compound & space group & case & method & remark & result \\
\hline
CH3C(N)CH2O* + O* → CH3C(N)CHO* + OH* on Cu(111) & - & - & optB88-vdW//rev-vdW-DF2 & not checked against measurements & reaction energy (each species adsorbed separately) -0.39 eV \\
WNiP2 & P6_3/mmc, no. 194 & structure optimized with r2SCAN & LAK + Boltzmann transport with a constant mean free path & the same calculation in r2SCAN missed its lab check & ordinary weak-field Hall coefficient at 295 K (negative if electron-like) (field along a) 1.08 ×10⁻¹⁰ m³/C; ordinary weak-field Hall coefficient at 295 K (negative if electron-like) (field along c) -12.6 ×10⁻¹⁰ m³/C; ordinary weak-field Hall coefficient at 295 K (negative if electron-like) (averaged over directions) -3.48 ×10⁻¹⁰ m³/C \\
gas-phase conversion of ScCl3 to Sc(NH2NH)Cl2 via protonolysis by N2H4 with release of HCl & - & - & transition-state theory with Eckart tunneling on ωB97M-V//ωB97X-D3(BJ) & this method missed its lab check on rates; overstated, as the saddle lies below the reactants; the pair may be trapped as a complex & log10 of the rate constant in cm³ molecule⁻¹ s⁻¹ (100 °C, high-pressure limit) -12.7; log10 of the rate constant in cm³ molecule⁻¹ s⁻¹ (200 °C, high-pressure limit) -12.4; log10 of the rate constant in cm³ molecule⁻¹ s⁻¹ (300 °C, high-pressure limit) -12.4; log10 of the rate constant in cm³ molecule⁻¹ s⁻¹ (400 °C, high-pressure limit) -12.5 \\
one Re atom on free-standing monolayer h-BN with a six-atom hole (one ring) whose 6 rim atoms each carry one H & - & - & RPBE on r2SCAN+rVV10 geometries & the same calculation in r2SCAN+rVV10 missed its lab check; a second code binds it more weakly; a lower state that displaces an atom of the sheet isn't counted & binding energy (at its deepest site, against the free atom, positive if bound) -0.35 eV \\
the gas-phase dissociative ionization e⁻ + TaFCl → TaF + Cl⁺ + 2 e⁻ & - & - & ωB97M-V//ωB97X-D3(BJ) & not checked against measurements; a ground state's spin is unsure & thermochemical threshold energy at 0 K 17.80 eV \\
bond scission of adsorbed CH3CH2OH that gives CH3CH2O* and H* on rhodium (111) & - & - & RPBE//rev-vdW-DF2 & not checked against measurements & reaction energy (each species adsorbed separately) -0.02 eV \\
amorphous mixed oxide of indium, gallium and zinc in the atomic proportions 4:2:3 & - & O atom (bonded to 2 In and 1 Ga at 1.81 to 2.12 Å), quenched sample no. 5, free of defects & LAK on r2SCAN geometries & such values missed their lab check; a learned potential made the glass & quadrupole coupling C_Q of ¹⁷O 4.35 MHz \\
interstitial C at the interfaces of SiO2 with both polar surfaces of 4H-SiC & - & 1.0 Å into the amorphous SiO2 from interface 1, the Si face, (0001), of 4H-SiC against SiO2, bonded to 1 H + 1 O + 1 Si at charge +2, bonded to 1 O + 3 Si at charge -2 & HSE & one site in one model; the defect moves or rebonds away from this site; this method missed its lab check; includes rebonding & mass-weighted displacement ΔQ between the charge states (+2/0) 7.4 amu^½ Å \\
4H-SiC & P63mc & Mg on Si's site next to a vacancy of Si, 4H polytype, charge +1, spin 3/2, on the quasi-cubic site of Si and the quasi-cubic site of Si, about C1 symmetry, nucleus: Si with 4 C at 1.86 to 1.88 Å, 1.86 Å from the atom with the most spin & HSE & a state with opposed spins is lower; the ground state is unsure; the isotropic part lacks core polarization & principal ²⁹Si hyperfine value (smallest in size) 9.43 MHz; principal ²⁹Si hyperfine value (middle in size) 10.3 MHz; principal ²⁹Si hyperfine value (largest in size) 11.3 MHz \\
elementary step H2* → 2H* on Ru(0001) with a H precoverage of 7.9 × 10¹⁴ atoms/cm² & - & periodic surface cell of 1.02 square nanometres & harmonic transition-state theory on optB88-vdW//rev-vdW-DF2 & the same calculation in rev-vdW-DF2 missed its lab check on clean surfaces' barriers & log10 of the forward rate constant in s⁻¹ (200 °C) 12.3; log10 of the forward rate constant in s⁻¹ (300 °C) 12.5; log10 of the forward rate constant in s⁻¹ (400 °C) 12.7; log10 of the backward rate constant in s⁻¹ (300 °C, per site at unit coverages) 7.4; log10 of the reaction probability per collision from the gas (300 °C, if the layer doesn't block it) 0.0 \\
monoclinic zirconium oxide & P2_1/c, no. 14 & Fe_Zr & DD-RSH-CAM & - & distance from the Fe atom to its nearest neighbour, O (charge +2) 1.92 Å; displacement of the Fe atom from the lattice site (charge +2) 0.38 Å; distance from the Fe atom to its nearest neighbour, O (charge +1) 1.92 Å; displacement of the Fe atom from the lattice site (charge +1) 0.31 Å; distance from the Fe atom to its nearest neighbour, O (charge 0) 2.01 Å; displacement of the Fe atom from the lattice site (charge 0) 0.13 Å \\
clean NiAl(110) & - & O atom (bonded to N, and to Al of the surface) of intact adsorbed N2O, adsorption density 1.08 nm⁻² & PBEsol ΔSCF on r2SCAN+rVV10 geometries & not checked against measurements; at best metastable, as a reacted form is lower & core-level O 1s binding-energy shift (relative to O bonded to N in gaseous N2O, after adding the adsorbate-free surface's work function) -6.27 eV \\
cluster of 4 Au atoms on the clean Ta termination of θ-TaN(0001) & - & adsorption only, no surface reaction & r2SCAN+rVV10 & this method missed its lab check; the program warned about an electronic state; the slab's magnetism may be an artefact & energy of the heaped or upright form less the flat-lying form 1.32 eV \\
clean RuAl(110) & - & intact adsorbed SiHCl3, adsorption density 1.00 nm⁻² & r2SCAN on r2SCAN+rVV10 geometries & at best metastable, as a reacted form is lower & work function with the adsorbate 4.17 eV \\
amorphous indium gallium oxide (1:2 In:Ga) with one O replaced by N & - & in place of an O atom that was bonded to two Ga (1.89, 2.10 Å) and two In (2.21, 2.24 Å) & HSE & a learned potential made the glass; not checked against measurements, and a related check on crystals missed; a single hole may be bound too weakly; one site in one model & effective correlation energy U -0.52 eV \\
Σ37 (610)[001] symmetric tilt grain boundary in diamond-cubic Si & - & - & r²SCAN & not checked against measurements & work of separation 2.38 J/m² \\
surface reaction BC(ads) → B(ads) + C(ads) on Ir(211) & - & - & optB88-vdW//rev-vdW-DF2 & the same calculation in rev-vdW-DF2 missed its lab check & activation barrier from the adsorbed reactant 0.85 eV \\
AlHI2 adsorbed on Al/Ir-terminated IrAl(110) & - & - & detailed balance with unit sticking on RPBE//rev-vdW-DF2 & the same calculation in rev-vdW-DF2 missed its lab check on binding energies; a bond is so stretched that an adsorbate may be little more than its pieces; some starts fell apart, so it may be short-lived & log10 of the desorption rate constant in s⁻¹ (200 °C) -7.4; log10 of the desorption rate constant in s⁻¹ (300 °C) -3.2; log10 of the desorption rate constant in s⁻¹ (400 °C) -0.2 \\
INT2 for aqueous H3PO4-assisted Si–N hydrolysis of the Si3N4 model cluster Si(NH2)2(OH)-NHSiH3 & - & 3 further explicit waters, etchant at 1 mol/L, associative path; at this point: adduct & ωB97M-V/SMD//B3LYP-D4 & - & Si-N Wiberg bond order (bond to the leaving group) 0.79; intrinsic atomic orbital charge on the central Si 1.80 e; intrinsic atomic orbital charge on the leaving N -1.18 e \\
OH-terminated amorphous SiO2 (4.1 OH nm⁻²) & - & (cyclopentadienyl)tris(dimethylamido)hafnium adsorbed on a full inhibitor layer of bis(dimethylamino)dimethylsilane (bound by SiMe2(NMe2)2 + H* → SiC4H12N* + C2H7N; 2.1 per nm²), 1.45 nm² periodic slab model & transition-state theory on HSE06-D3(BJ)//r2SCAN+rVV10 & not checked against measurements; one patch of a glass that a learned potential made; the slab has a lower form; with estimated vibrations & Arrhenius activation energy of molecular desorption (250 °C) 0.74 eV; log10 of the rate constant of molecular desorption in s⁻¹ (150 °C) 10.2; log10 of the rate constant of molecular desorption in s⁻¹ (250 °C) 11.9; log10 of the rate constant of molecular desorption in s⁻¹ (350 °C) 13.1 \\
F on O's site in a stack of orthorhombic Hf0.5Zr0.5O2 between TiN(111) electrodes with 5.6 more O per nm² & - & 3.8 Å from the electrode's outer plane at interface 1, in the orthorhombic Hf0.5Zr0.5O2, at a site bonded to 2 Hf + 1 Zr, 6.3×10¹³ per cm² & HSE & one site in one model; run without spin; not checked against measurements & formation energy at the electrode's Fermi level (against F2 molecules and O2 molecules) 1.21 eV \\
gaseous PO⁺ & - & singlet, cation of: phosphorus monoxide & ωB97X-D3(BJ) & - & zero-point energy 0.094 eV; harmonic wavenumber 1510 cm-1 \\
WC & P-6m2 & WC-type structure, in shear on (10-10) along [-12-10], other stresses relaxed & r²SCAN & - & strain normal to the plane (at 21% shear strain) 3.6 %; strain normal to the plane (at 24.5% shear strain) 4.6 %; strain normal to the plane (at 28% shear strain) 5.6 %; strain normal to the plane (at 31.5% shear strain) 6.5 % \\
fluorinated α-Al2O3(0001), with 15.3 bridging F per nm² & - & band of the antisymmetric Al-F stretch of F bonded to two Al (mixed with the motion of the slab's own bonds; skeletal bend at Al bonded to three F and three O; the lower in wavenumber of 2 such; 8 modes per cell), slab model with a cell area of 1.4 nm² & GGA-PBEsol & not checked against measurements; less sure, as it couples to atoms that were held & infrared intensity (per cell, field normal to the surface) 0.0 km/mol \\
adsorbed HCN on tetragonal MoSi2(112) (Si termination, Si precoverage 16.9 nm⁻²) & - & periodic surface cell of 1.24 square nanometres & rev-vdW-DF2 & the surface itself rearranges; the layer rearranges into a lower form than its reference; the layer has a lower arrangement that the search missed & net Bader charge on the adsorbate -1.37 e; work function change on adsorption -0.08 eV; highest harmonic wavenumber of the adsorbate 2879 cm-1 \\
an extra Ir atom in amorphous Al2O3 & - & charge -1, mean over cells' lowest sites & r²SCAN & this method missed its lab check; a learned potential made the glass & distance from Ir to its nearest atom 2.07 Å \\
m-HfO2 (-111) slab in vacuum (P21/c, 5 cation layers) & - & O-to-N exchange at 3:2, 1× per face per 44 Å² cell & r2SCAN+rVV10 & not checked against measurements & mean bond length in cation layer 1 (counted from the surface, mean of both faces) 2.123 Å; mean bond length in cation layer 2 (counted from the surface, mean of both faces) 2.127 Å; mean bond length in cation layer 3 (counted from the surface, mean of both faces) 2.124 Å \\
monoclinic Hf0.5Zr0.5O2, space group P21/c & - & in-plane lattice fixed to the polar phase's (111) plane at +3% biaxial strain, most stable orientation of this phase, one Hf16Zr16O64 special quasirandom structure & r²SCAN & not checked against measurements & mean static permittivity (at fixed strain) 20.4; static permittivity normal to the film (at fixed strain, with its long axis at about 55° to the film's normal, its twofold axis at about 55° to the film's normal and the normal within its obtuse angle) 20.5; mean optical permittivity 4.83; lowest principal static permittivity (at fixed strain) 16.5; middle principal static permittivity (at fixed strain) 21.4; highest principal static permittivity (at fixed strain) 23.3 \\
the reaction CH3C(CH2)CH3* → CH3C(CH2)CH2* + H* on Al/Sc-terminated Al3Sc(111) & - & - & harmonic transition-state theory on optB88-vdW//rev-vdW-DF2 & the same calculation in rev-vdW-DF2 missed its lab check on barriers & log10 of the forward rate constant in s⁻¹ (200 °C) 7.1; log10 of the forward rate constant in s⁻¹ (300 °C) 7.9; log10 of the forward rate constant in s⁻¹ (400 °C) 8.4; log10 of the backward rate constant in s⁻¹ (300 °C, per site at unit coverages) 6.4; log10 of the reaction probability per collision from the gas (300 °C) -2.5 \\
Zr single atom + 2 V_S (adjacent, both top layer) in free-standing 1H-MoS2 monolayer & - & at the saddle point for penetration through the sheet & r2SCAN+rVV10 & - & height above the sheet's mid-plane 0.41 Å; Bader charge of Zr 1.35 e; Hirshfeld moment of Zr 0.00 μB; net spin moment 0 μB; shortest Zr-S distance 2.48 Å; shortest Zr-Mo distance 2.51 Å \\
electron-impact dissociative attachment of BHBr2 gas forming BHBr and Br⁻ & - & - & PBE0-D3(BJ)//ωB97X-D3(BJ) & not checked against measurements & thermochemical threshold energy at 0 K 1.11 eV \\
La + Cl⁻ dissociation channel of gas-phase LaCl⁻ & - & - & ωB97M-V//ωB97X-D3(BJ) & not checked against measurements; includes a large, rough spin-orbit shift; an atom's spin-orbit lowering may be too small & dissociation energy at 0 K 2.42 eV \\